Crystal & Space group & Functional & Density of electronic states g(E) within roughly 0.2 eV on either side of the Fermi level [states/eV per atom] & Spin polarization near the Fermi level [%] & Maximum local spin moment [μ_B] \\
\hline
MnTiVO4 & Cm & WC & 0.283 & -40.74 & 4.244 \\